α-cristobalite SiO2(101) with 4.9 single silanols per nm², band of the Si-O stretch of OH bonded to Si (mixed with the motion of the slab's own bonds; the higher in wavenumber of 2 such; one mode per cell) at the reacting site after the step O-H* + SiH3(NiPr2) → O-SiH3* + HNiPr2, 1.6 nm² cell; r2SCAN+rVV10 (remark: such values missed their lab check in r2SCAN+rVV10; the product may have lower forms); harmonic wavenumber: 981 cm-1; harmonic wavenumber with D in place of H: 953 cm-1